First-principles data

With HSE06 on r²SCAN geometries, we obtain for a Ga atom (bonded to 4 O; 3.68 Å from the defect) at interstitial H (charge -1; as H on metal; nearest metals Ga at 1.6 Å, Zn at 1.7 Å, In at 2.9 Å, Zn at 3.0 Å and Zn at 3.5 Å) in amorphous InGaZnO4 (remark: such values missed their lab check; a learned potential made the glass; usually not the lowest form at this charge; includes a lasting rearrangement of the glass) a ⁷¹Ga quadrupolar coupling constant C_Q of -17.8 MHz.